Simulation summary

We ran r²SCAN on the Mg–P complex (Mg_Si–P_C) in 4H-CSi (4H, Q = +1, close to C_3v symmetry) (remark: the ground state's spin is unsure) and found that its average distance between the defect Mg and its 3 neighbouring C atoms in a supercell of 96 lattice sites sampled at a single k-point is 2.073 angstrom and its net integrated spin magnetization is 2 μ_B.

We ran ωB97M-V//ωB97X-D3(BJ) on gaseous Pt(CO)2(NMe3) (name: dicarbonyl(trimethylamine)platinum) (remark: not checked against measurements) and found that its vertical ionization potential is 7.99 eV, its adiabatic ionisation energy is 7.02 eV, its adiabatic electron affinity (optimised anion fragmented but still loosely held together) is 0.46 eV and its negative-ion vertical detachment energy (ion made up of loosely held fragments) is 1.10 eV.

We ran HSE on N on O's site in PbZrO3 in Pbam (on the 4f site with 2 Zr neighbours at a mean 2.05 Å) (remark: this charge state isn't settled) and found that its d_min(N–O), q = +5 is 1.26 angstrom, its Δr(N) from the lattice site, q = +5 is 1.62 angstrom, its d_min(N–O), q = +2 is 1.36 angstrom, its Δr(N) from the lattice site, q = +2 is 0.65 angstrom, its d_min(N–Zr), q = -1 is 2.07 angstrom and its Δr(N) from the lattice site, q = -1 is 0.22 angstrom.

When the second transition state in the aqueous cleavage of the Si-O bond of Si(OSiH3)(OH)F-OSiH3 (a cluster model of SiO2) by F⁻ with NH4⁺ (3 further explicit waters, etchant at 1 mol/L, its parts already together, associative path; at this point: 2 H transfers) is calculated with B3LYP-D4/C-PCM, the Si–O distance to the leaving group is 1.874 angstrom and the magnitude of the imaginary wavenumber is 626 cm-1.

When the C–N complex (C_Si–N_Si) in diamond cubic Si in Fd-3m, cubic (μ_tot(q = 0) = 1 μB, μ_tot(q = -1) = 0 μB) is calculated with DD-r2SCAN, the (0/-) thermodynamic transition level above the valence band edge is 0.58 eV and the (0/-) thermodynamic transition level below the conduction band edge is 0.57 eV.

We ran HSE06-D3(BJ)//r2SCAN+rVV10 on the etch step (*O)2SiF2 + H(g) → (*O)SiHF2 + *O• (H• breaking the Si-O back bond, from the Si side) on α-quartz SiO2(0001) with 9.7 F per nm² (1.44 nm² cell) (remark: not checked against measurements) and found that its energy of adsorption before reaction (negative = favourable) is -0.02 eV and its energy of the product state with respect to the non-interacting reactants is 1.94 eV.

When the band of the symmetric Al-O stretch of OH bonded to two Al and Ru (mixed with the Al-O stretch of O bonded to two Al and Ru; one mode per cell) at the reacting site after the step O-H* + RuCp2 → O-Ru(C5H5)* + CpH on hydroxylated α-Al2O3(0001), with 15.3 bridging OH per nm² (1.4 nm² cell) is calculated with GGA-PBEsol (remark: not checked against measurements; the product may have lower forms; less sure, as it couples to atoms that were held), the IR intensity per cell with the field normal to the surface is 59 km/mol.

We ran BEEF-vdW on rescaled rev-vdW-DF2 geometries on B out-diffusion at the Mo/Si-terminated (110) face of tetragonal MoSi2 (1.9 at./nm² of B, subsurface-to-surface migration between the most stable sites, starting depth up to 2.15 Å) (remark: not checked against measurements; metastable, as a structure with a displaced host atom lies lower; the highest saddle may be that of a move along the surface; the saddle leads to a state with a displaced host atom) and found that its overall energy barrier without zero-point correction is 0.20 eV.

When hydrogen interstitial defect in a-In-Zn-O, In/Zn = 1/2 (156-atom model no. 7, EF = E_CBM, chemical potential from ½H2) is calculated with HSE06 (relaxed in HSE06) (remark: a learned potential made the glass; the activation energy is too high, to judge by measurements; corrected for the glass's own relaxation), the formation plus migration energy for long-range diffusion, from the lowest-energy site, charge state +1 is -0.21 eV.

When Ga diffusion via vacancies in tetragonal Al3Ru2 in I4/mmm, tetragonal (Ru-site substitutional–vacancy pair, vacancy also on the Ru site) is calculated with r²SCAN (remark: this method missed its lab check; an upper bound), the Ea for diffusion at constant cv is 2.95 eV.

We ran r2SCAN on HSE06 geometries on the Mg–H complex (Mg_Ga–H_i) in zincblende GaP (charge -1, spin 1/2, about Cs symmetry, nucleus: H with 1 P at 1.55 Å and 1 Mg at 2.13 Å, part of the defect, 3.99 Å from the atom with the most spin) (remark: this charge is never the stable one) and found that its A_iso(¹H) is 409 MHz, its axial component b of the ¹H hyperfine tensor (with A∥ = a + 2b) is 0.66 MHz and its Voronoi atomic spin population ρ is 0.207 electrons.

We ran DD-RSH-CAM on an Y dopant on a Si site in α-N4Si3 (Wyckoff 6c, CN = 4 (N), d_avg = 1.74 Å) (remark: an unsure finite-size correction; the carriers may be the host's own; a charge may not be stable; this method missed its lab check) and found that its (3-/5-) thermodynamic transition level above the valence band edge is 6.87 eV and its (3-/5-) thermodynamic transition level below the conduction band edge is 0.40 eV.